When Au1 Cs3 K2 Sb2 (R-3m) is calculated with r²SCAN+rVV10, the field gradient Vzz (K) is 1.11 ×10²¹ V/m², the field gradient's asymmetry (K) is 0.00, the quadrupole coupling size (K) is 1.62 MHz, the highest NQR line (K) is 0.808 MHz, the field gradient Vzz (Sb) is 13.9 ×10²¹ V/m² and the field gradient's asymmetry (Sb) is 0.00.

We ran r²SCAN+rVV10 on K2 S11 Sn2 Y4 (P4/ncc) and found that its field gradient Vzz (Y) is -2.71 ×10²¹ V/m², its field gradient's asymmetry (Y) is 0.70, its field gradient Vzz (Sn) is 7.39 ×10²¹ V/m² and its field gradient's asymmetry (Sn) is 0.62.

We ran r²SCAN+rVV10 on KNa2AcBr6 (R3) and found that its field gradient Vzz (K) is 0.75 ×10²¹ V/m², its field gradient's asymmetry (K) is 0.00, its quadrupole coupling size (K) is 1.09 MHz, its highest NQR line (K) is 0.547 MHz, its field gradient Vzz (Ac) is 6.60 ×10²¹ V/m² and its field gradient's asymmetry (Ac) is 0.00.

We ran r²SCAN+U on La2 Na1 Np1 O6 (P21/c) and found that its field gradient Vzz (Na) is 1.85 ×10²¹ V/m², its field gradient's asymmetry (Na) is 0.16, its quadrupole coupling size (Na) is 4.65 MHz, its highest NQR line (Na) is 2.34 MHz, its field gradient Vzz (La) is 18.8 ×10²¹ V/m² and its field gradient's asymmetry (La) is 0.47.

When Mg2InN (R-3m) is calculated with r²SCAN, the field gradient Vzz (Mg) is 1.31 ×10²¹ V/m², the field gradient's asymmetry (Mg) is 0.00, the quadrupole coupling size (Mg) is 6.33 MHz, the highest NQR line (Mg) is 1.90 MHz, the field gradient Vzz (In) is -8.23 ×10²¹ V/m² and the field gradient's asymmetry (In) is 0.00.

We ran r²SCAN+U+rVV10 on Br4 Mn1 Zn1 (R-3m) and found that its field gradient Vzz (Zn) is 0.42 ×10²¹ V/m², its field gradient's asymmetry (Zn) is 0.01, its quadrupole coupling size (Zn) is 1.23 MHz, its highest NQR line (Zn) is 0.368 MHz, its field gradient Vzz (Mn) is -0.116 ×10²¹ V/m² and its field gradient's asymmetry (Mn) is 0.44.

We ran r²SCAN on PZT 50/50 (P4mm) and found that its field gradient Vzz (Ti) is 2.00 ×10²¹ V/m², its field gradient's asymmetry (Ti) is 0.00, its quadrupole coupling size (Ti) is 11.9 MHz and its highest NQR line (Ti) is 2.56 MHz.

We ran r²SCAN on Ag1 Bi2 O8 Pu1 (C2/m) and found that its field gradient Vzz (Ag) is -2.99 ×10²¹ V/m², its field gradient's asymmetry (Ag) is 0.94, its field gradient Vzz (Bi) is 15.6 ×10²¹ V/m², its field gradient's asymmetry (Bi) is 1, its quadrupole coupling size (Bi) is 160 MHz and its highest NQR line (Bi) is 24.3 MHz.

We ran r²SCAN on F6 K1 Rb2 Tl3 (C2/m) and found that its field gradient Vzz (Rb) is -1.44 ×10²¹ V/m², its field gradient's asymmetry (Rb) is 0.82, its quadrupole coupling size (Rb) is 4.66 MHz, its highest NQR line (Rb) is 2.57 MHz, its field gradient Vzz (K) is -1.56 ×10²¹ V/m² and its field gradient's asymmetry (K) is 0.34.

When CsTlO2 (R-3m) is calculated with r²SCAN, the field gradient Vzz (Cs) is -22.2 ×10²¹ V/m², the field gradient's asymmetry (Cs) is 0.00, the quadrupole coupling size (Cs) is 1.85 MHz, the highest NQR line (Cs) is 0.395 MHz, the field gradient Vzz (Tl) is 15.0 ×10²¹ V/m² and the field gradient's asymmetry (Tl) is 0.00.

We ran r²SCAN+U on Ag2NiTeO6 (P-1) and found that its field gradient Vzz (Ni) is -6.19 ×10²¹ V/m², its field gradient's asymmetry (Ni) is 0.49, its quadrupole coupling size (Ni) is 24.3 MHz, its highest NQR line (Ni) is 12.6 MHz, its field gradient Vzz (Te) is 3.50 ×10²¹ V/m² and its field gradient's asymmetry (Te) is 0.49.

We ran r²SCAN on Ta1 Ti6 Zn5 (Immm) and found that its field gradient Vzz (Ta) is 2.20 ×10²¹ V/m², its field gradient's asymmetry (Ta) is 0.80, its quadrupole coupling size (Ta) is 169 MHz and its highest NQR line (Ta) is 33.6 MHz.

We ran r²SCAN on InTiS2 (C2/m) and found that its field gradient Vzz (In) is 12.4 ×10²¹ V/m², its field gradient's asymmetry (In) is 0.72, its quadrupole coupling size (In) is 232 MHz, its highest NQR line (In) is 36.9 MHz, its field gradient Vzz (Ti) is -2.01 ×10²¹ V/m² and its field gradient's asymmetry (Ti) is 0.24.

We ran r²SCAN on Ca1 Ga1 Pt2 Sn1 (P4/nmm) and found that its field gradient Vzz (Ca) is 1.27 ×10²¹ V/m², its field gradient's asymmetry (Ca) is 0.00, its quadrupole coupling size (Ca) is 1.25 MHz, its highest NQR line (Ca) is 0.268 MHz, its field gradient Vzz (Ga) is -1.93 ×10²¹ V/m² and its field gradient's asymmetry (Ga) is 0.00.

We ran r²SCAN+rVV10 on KHfCl14 (P1) and found that its field gradient Vzz (K) is -0.54 ×10²¹ V/m², its field gradient's asymmetry (K) is 0.57, its quadrupole coupling size (K) is 0.783 MHz, its highest NQR line (K) is 0.412 MHz, its field gradient Vzz (Hf) is 21.2 ×10²¹ V/m² and its field gradient's asymmetry (Hf) is 0.50.

When zinc metagermanate (Pmma) is calculated with r²SCAN, the field gradient Vzz (Zn) is 14.9 ×10²¹ V/m², the field gradient's asymmetry (Zn) is 0.05, the quadrupole coupling size (Zn) is 43.9 MHz, the highest NQR line (Zn) is 13.2 MHz, the field gradient Vzz (Ge) is -6.20 ×10²¹ V/m² and the field gradient's asymmetry (Ge) is 0.34.

We ran r²SCAN+rVV10 on Br6 Ge2 Li1 Na1 (C2/c) and found that its field gradient Vzz (Na) is -0.28 ×10²¹ V/m², its field gradient's asymmetry (Na) is 0.08, its quadrupole coupling size (Na) is 0.709 MHz, its highest NQR line (Na) is 0.355 MHz, its field gradient Vzz (Li) is 0.052 ×10²¹ V/m² and its field gradient's asymmetry (Li) is 0.70.

When Cu1 Fe2 Ni6 (C2/m) is calculated with r²SCAN, the field gradient Vzz (Fe) is -0.77 ×10²¹ V/m², the field gradient's asymmetry (Fe) is 0.50, the field gradient Vzz (Cu) is -1.15 ×10²¹ V/m², the field gradient's asymmetry (Cu) is 0.48, the quadrupole coupling size (Cu) is 6.13 MHz and the highest NQR line (Cu) is 3.18 MHz.

We ran r²SCAN on K1 O6 Os1 Te1 (P312) and found that its field gradient Vzz (O) is 9.25 ×10²¹ V/m², its field gradient's asymmetry (O) is 0.80, its quadrupole coupling size (O) is 5.73 MHz and its highest NQR line (O) is 1.57 MHz.

We ran r²SCAN+rVV10 on magnesium indium telluride (R-3m) and found that its field gradient Vzz (Mg) is 0.173 ×10²¹ V/m², its field gradient's asymmetry (Mg) is 0.00, its quadrupole coupling size (Mg) is 0.833 MHz, its highest NQR line (Mg) is 0.250 MHz, its field gradient Vzz (In) is -9.15 ×10²¹ V/m² and its field gradient's asymmetry (In) is 0.00.

When Pd2Au6Bi (C2/m) is calculated with r²SCAN, the field gradient Vzz (Pd) is -3.81 ×10²¹ V/m², the field gradient's asymmetry (Pd) is 0.20, the quadrupole coupling size (Pd) is 60.8 MHz, the highest NQR line (Pd) is 18.1 MHz, the field gradient Vzz (Bi) is 35.3 ×10²¹ V/m² and the field gradient's asymmetry (Bi) is 0.31.

We ran r²SCAN on Hf1 Rh1 Sc1 Zn1 (P4mm) and found that its field gradient Vzz (Sc) is -0.76 ×10²¹ V/m², its field gradient's asymmetry (Sc) is 0.00, its quadrupole coupling size (Sc) is 4.02 MHz, its highest NQR line (Sc) is 0.861 MHz, its field gradient Vzz (Hf) is 4.31 ×10²¹ V/m² and its field gradient's asymmetry (Hf) is 0.00.

When In3 Te1 (I4/mmm) is calculated with r²SCAN+rVV10, the field gradient Vzz (Te) is -1.85 ×10²¹ V/m² and the field gradient's asymmetry (Te) is 0.00.

We ran r²SCAN+rVV10 on ordered CsI0.375Br0.625 (R-3m) and found that its field gradient Vzz (I) is 1.14 ×10²¹ V/m², its field gradient's asymmetry (I) is 0.90, its quadrupole coupling size (I) is 18.9 MHz and its highest NQR line (I) is 5.09 MHz.

We ran r²SCAN on Ga1 Sc5 (Cmmm) and found that its field gradient Vzz (Ga) is 1.77 ×10²¹ V/m², its field gradient's asymmetry (Ga) is 0.83, its quadrupole coupling size (Ga) is 7.31 MHz and its highest NQR line (Ga) is 4.05 MHz.

We ran r²SCAN+rVV10 on C6H8N2O (P21/c) and found that its field gradient Vzz (O) is 15.8 ×10²¹ V/m², its field gradient's asymmetry (O) is 1, its quadrupole coupling size (O) is 9.77 MHz and its highest NQR line (O) is 2.59 MHz.

We ran r²SCAN+rVV10 on C5H6N3Br (P-1) and found that its field gradient Vzz (Br) is 75.1 ×10²¹ V/m², its field gradient's asymmetry (Br) is 0.01, its quadrupole coupling size (Br) is 560 MHz and its highest NQR line (Br) is 280 MHz.

We ran r²SCAN on Ni6 Pd1 Y12 (Im-3) and found that its field gradient Vzz (Y) is -3.43 ×10²¹ V/m², its field gradient's asymmetry (Y) is 0.29, its field gradient Vzz (Ni) is 5.75 ×10²¹ V/m², its field gradient's asymmetry (Ni) is 0.95, its quadrupole coupling size (Ni) is 22.5 MHz and its highest NQR line (Ni) is 12.9 MHz.

We ran r²SCAN on B2 Ba1 O6 Rh1 (R-3) and found that its field gradient Vzz (B) is 2.71 ×10²¹ V/m², its field gradient's asymmetry (B) is 0.14, its quadrupole coupling size (B) is 2.66 MHz, its highest NQR line (B) is 1.33 MHz, its field gradient Vzz (O) is 9.38 ×10²¹ V/m² and its field gradient's asymmetry (O) is 0.79.

We ran r²SCAN on Th2CmO6 (P-3m1) and found that its field gradient Vzz (Th) is 3.04 ×10²¹ V/m², its field gradient's asymmetry (Th) is 0.00, its quadrupole coupling size (Th) is 229 MHz and its highest NQR line (Th) is 68.6 MHz.

We ran r²SCAN on vanadyl arsenate (Pnma) and found that its field gradient Vzz (V) is 1.23 ×10²¹ V/m², its field gradient's asymmetry (V) is 0.27, its quadrupole coupling size (V) is 1.55 MHz, its highest NQR line (V) is 0.330 MHz, its field gradient Vzz (As) is -2.95 ×10²¹ V/m² and its field gradient's asymmetry (As) is 0.94.

When K4 Mg1 O12 U3 (Im-3m) is calculated with r²SCAN, the field gradient Vzz (K) is -0.52 ×10²¹ V/m², the field gradient's asymmetry (K) is 0.00, the quadrupole coupling size (K) is 0.752 MHz, the highest NQR line (K) is 0.376 MHz, the field gradient Vzz (Mg) is 0.00 ×10²¹ V/m² and the field gradient Vzz (U) is 25.6 ×10²¹ V/m².